Simulation summary

crystal; space group; system; functional; remark; result; experimental value
Ta6SiC2; No. 174; -; HSE06; -; DOS within ~0.2 eV of EF 0.518 states/eV per atom; -
NbS2; No. 136; -; rSCAN; -; DOS within ~0.2 eV of EF 0.495 states/eV per atom; -
Y4Ru4Ga; C2/m; on the lattice of Y4Co4Ga; HSE06; doubtful: it relaxed to a cell whose proportions differ from the given one's by over 8%; DOS within ~0.2 eV of EF 0.563 states/eV per atom; -
MnCoAl; No. 107; on the lattice of MnCoGa; WC; -; "DOS within ~0.2 eV of EF 0.956 states/eV per atom; average vF 2.138 10⁵ m/s; spin polarization ratio near the Fermi energy -41.95 %; largest atomic spin magnetic moment 2.509 μ_B"; -
CuSnSb2; No. 122; -0.75% biaxial strain in the (001) plane; LDA; -; DOS within ~0.2 eV of EF 0.525 states/eV per atom; -
Ge2SnSiP4; No. 82; -; MS0; -; DOS within ~0.2 eV of EF 0.338 states/eV per atom; -
SrCuSb; No. 194; -; vdW-DF-cx; -; DOS within ~0.2 eV of EF 0.117 states/eV per atom; -
D022 VPt3; I4/mmm; -3% uniaxial strain along [001]; WC; -; "DOS within ~0.2 eV of EF 0.958 states/eV per atom; average vF 2.882 10⁵ m/s; spin polarization ratio near the Fermi energy 26.79 %; largest atomic spin magnetic moment 0.418 μ_B"; unstrained VPt3 (phase not stated): ordered moment 1 μB (for V, 1.7 K, atomically ordered)
ZrNbGa; I4/mmm; -; rSCAN; -; DOS within ~0.2 eV of EF 0.805 states/eV per atom; -
HgGaSe2; No. 140; at 4 GPa; HSE06; -; DOS within ~0.2 eV of EF 0.337 states/eV per atom; -
Ti2TaCu6; No. 191; -; LAK; -; DOS within ~0.2 eV of EF 0.442 states/eV per atom; -
ScAl2BP4; Imm2; on the lattice of GaAl2BP4; PBEsol; -; DOS within ~0.2 eV of EF 0.343 states/eV per atom; -
Ta2AuNiCu2In2; No. 115; -; PBEsol; -; "DOS within ~0.2 eV of EF 0.552 states/eV per atom; GH 41.58 GPa; VRH Young's modulus 115.4 GPa; elastic stiffness coefficient c11 245.5 GPa; elastic stiffness coefficient c12 103.3 GPa; elastic stiffness coefficient c13 163.3 GPa"; -
FeV2S6; C2/m; -; rev-vdW-DF2; doubtful; DOS within ~0.2 eV of EF 0.393 states/eV per atom; -
CsCuAs; No. 12; -; r2SCAN; -; DOS within ~0.2 eV of EF 0.622 states/eV per atom; -
Co3PdNi2; No. 156; -; WC; -; "DOS within ~0.2 eV of EF 1.061 states/eV per atom; spin polarization ratio near the Fermi energy -68.47 %; largest atomic spin magnetic moment 1.798 μ_B"; -
Ta2CrOs; No. 123; -; PBEsol; -; "DOS within ~0.2 eV of EF 0.385 states/eV per atom; average vF 3.822 10⁵ m/s; GH 117.1 GPa; VRH Young's modulus 308.0 GPa; elastic stiffness coefficient c11 477.3 GPa; elastic stiffness coefficient c12 172.0 GPa"; -
Cu7Cd; No. 225; -; r2SCAN-L; -; DOS within ~0.2 eV of EF 0.316 states/eV per atom; -
CdLaAu2Zn2; No. 164; -; HISS; -; DOS within ~0.2 eV of EF 0.421 states/eV per atom; -
ScOs2Ge2; No. 139; -; LDA; -; DOS within ~0.2 eV of EF 0.647 states/eV per atom; -
Zr2Ti4FeAs2; No. 38; -; r2SCAN; -; DOS within ~0.2 eV of EF 0.904 states/eV per atom; -
RuAl4Ni5; P3m1; -; r2SCAN; -; "DOS within ~0.2 eV of EF 0.779 states/eV per atom; spin polarization ratio near the Fermi energy -41.35 %; largest atomic spin magnetic moment 0.848 μ_B"; -
Sn2GeC; No. 187; -; LDA; -; DOS within ~0.2 eV of EF 0.427 states/eV per atom; -
Cr3NiAl4; No. 123; -; r2SCAN; -; "DOS within ~0.2 eV of EF 0.387 states/eV per atom; spin polarization ratio near the Fermi energy -48.59 %; largest atomic spin magnetic moment 2.954 μ_B"; -
Ir4Al5Ge; No. 65; -; vdW-DF-C09; -; DOS within ~0.2 eV of EF 0.524 states/eV per atom; -
C15 LuNi2; -; on the lattice of PuNi2; PBEsol; -; "DOS within ~0.2 eV of EF 0.637 states/eV per atom; GH 60.50 GPa; VRH Young's modulus 158.8 GPa; elastic stiffness coefficient c11 200.9 GPa; elastic stiffness coefficient c12 111.0 GPa; elastic stiffness coefficient c44 73.82 GPa"; -
PtCu2Al3; No. 164; -; PBEsol; -; DOS within ~0.2 eV of EF 0.234 states/eV per atom; -
Nb2Mo3; No. 166; -; r2SCAN-L; -; DOS within ~0.2 eV of EF 0.565 states/eV per atom; -
RuCuAl3; No. 107; +6.75% shear strain between [110] and [001]; PBEsol; -; "DOS within ~0.2 eV of EF 0.284 states/eV per atom; E(ε) − E(0) 20.68 meV per atom; shearing stress 7.373 GPa"; -
Al5N3PAs; No. 44; +1% biaxial strain in the (010) plane; r2SCAN; -; DOS within ~0.2 eV of EF 0.020 states/eV per atom; -
Sr3Tl; No. 123; -; HSE06; doubtful; DOS within ~0.2 eV of EF 0.546 states/eV per atom; -
Rh2In2Sn; No. 164; -; r2SCAN+SOC; -; DOS within ~0.2 eV of EF 0.414 states/eV per atom; -